DFT results

| crystal | symmetry | method | result |
|---|---|---|---|
| RhFeCuS$_{4}$ | No. 91 | r2SCAN meta-GGA | m$_{h}$ (∥ ab) 2.9 m_0; hole effective mass along c 2.1 m_0 |
| NbCuLi$_{2}$S$_{4}$ | No. 31 | r2SCAN meta-GGA | hole effective mass along c 4.3 m_0; hole effective mass along the a axis 4.4 m_0; b-axis hole effective mass 15 m_0 |
| BiSr$_{2}$Cs$_{2}$Sb | No. 99 | r²SCAN+rVV10 | m$_{h}$ (∥ ab) 2.4 m_0; hole effective mass along c 0.82 m_0 |
| UInI$_{6}$ | No. 148 | r²SCAN+U | m$_{h}$ (∥ ab) 20 m_0; hole effective mass along c 8.1 m_0 |
| Sr$_{3}$SiO | No. 74 | r²SCAN+rVV10 | hole effective mass along c 0.16 m_0; hole effective mass along the a axis 0.19 m_0; b-axis hole effective mass 0.26 m_0 |
| K3TlIn2Br6 | C2/m | r²SCAN+rVV10 | hole effective mass at 25° from the c axis 2.8 m_0; hole effective mass at 12° from [101] 7.2 m_0; b-axis hole effective mass 8.2 m_0 |
| C11H12N2O2 | P-1 | r²SCAN+rVV10 | hole effective mass at 11° from [101] 1.8 m_0; hole effective mass at 23° from [110] 16 m_0; hole eff. mass (29° from bc-plane normal) 27 m_0 |
| SnCl$_{2}$·2H$_{2}$O | No. 14 | r²SCAN+rVV10 | b-axis hole effective mass 3.8 m_0; hole effective mass at 4° from the c axis 5.2 m_0; hole eff. mass (4° from bc-plane normal) 14 m_0 |